## NaLuRuH6 in F-43m, neutral sodium vacancy, 36-atom cell, from the pure elements
PBEsol results
formation energy E_f: 3.50 eV

## WTiO4 in Pmc2_1
r2SCAN results
formation energy from the elements: -2.43 eV/atom